With r2SCAN, we obtain for Mo substituting for Al at the Σ9 (221)[1-10] symmetric tilt grain boundary in CsCl-type NiAl (substituting on the most compressed Al site, one solute atom per 0.74 nm²) (remark: not checked against measurements) a segregation energy relative to a substitutional site in bulk NiAl (negative = favorable segregation) of -0.58 eV.
Calculations on W substituting for Al at the coincidence interface of NiAl(110) with O-terminated α-quartz SiO2(0001) (substituting for Al 0.9 Å from the interface plane, one solute atom per 1.74 nm², matched at 15:8 surface cells, rotated by 30°, SiO2 strained by 2.9% and 0.8%) with r2SCAN (remark: not checked against measurements; an idealized interface, with no sites tried inside the SiO2; the partner has distorted) yield a segregation energy relative to a substitutional site in bulk NiAl (negative = favorable segregation) of -0.26 eV.